DFT results

Mg₂Au/CdZnTe₂(001) interface by r2SCAN with HSE06 band edges (remark: this method failed its lab check) => electron barrier height 0.44 eV, hole barrier height 1.04 eV
R-3m HgIn(11-20) on I-42d ZnSnSb2(100) by r2SCAN+rVV10 with HSE06 band edges (remark: this method failed a lab check: a barrier's change between two metals on one substrate) => electron barrier height 0.28 eV, hole barrier height 0.08 eV
TaN(112̄0) [P6̄m2] on a Sr₃V₂O₈(0001) [R3̄m] substrate by r2SCAN+rVV10 with HSE06 band edges (remark: this method failed a lab check: a barrier's change between two metals on one substrate) => electron barrier height 0.52 eV, hole barrier height 4.71 eV
monolayer arsenene on Sn(100) by r2SCAN+rVV10 with HSE06 band edges (remark: this method failed a lab check: a barrier's change between two contacts, against spectra) => electron barrier height 0.694 eV, hole barrier height 1.41 eV
Ti₃Cu₄/CdS(0001̄) interface by r2SCAN with HSE06 band edges (remark: this method failed its lab check) => electron barrier height 0.32 eV, hole barrier height 1.84 eV
RuGa/GaN(0001̄) interface by r2SCAN with HSE06 band edges (remark: this method failed its lab check) => electron barrier height 1.63 eV, hole barrier height 1.53 eV
Fm-3m YH2(110) on Pmc21 InGaN2(100) [wurtzite (11-20)] by r2SCAN+rVV10 with HSE06 band edges (remark: this method failed a lab check: a barrier's change between two metals on one substrate) => electron barrier height -0.30 eV, hole barrier height 1.90 eV
a-Nb₀.₈Zr₀.₂O₂.₄/1L WSe₂ gate stack by r2SCAN with hybrid band edges (remark: a learned potential made the glass; this method failed its lab check) => conduction-band offset ΔE_c (barrier for electrons) -0.336 eV, valence-band offset ΔE_v (barrier for holes) 3.692 eV
ZrVSi/Si(110) interface by r2SCAN with HSE06 band edges (remark: this method failed its lab check) => electron barrier height 0.29 eV, hole barrier height 0.83 eV
Rh(111) [Fm3̄m] on a SiB₃(110) [Imma] substrate by r2SCAN+rVV10 with HSE06 band edges (remark: this method failed a lab check: a barrier's change between two metals on one substrate) => electron barrier height 0.90 eV, hole barrier height 1.29 eV
Sb/BP(110) interface by r2SCAN with HSE06 band edges (remark: this method failed a lab check: a barrier's change between two contacts on one III–V crystal; this method failed a lab check: a barrier's change between two nitrides or other such compounds on Si or Ge) => electron barrier height 1.35 eV, hole barrier height 0.60 eV
Zr₂Ag/SiGe(110) interface by r2SCAN with HSE06 band edges (remark: this method failed its lab check) => electron barrier height 0.74 eV, hole barrier height 0.30 eV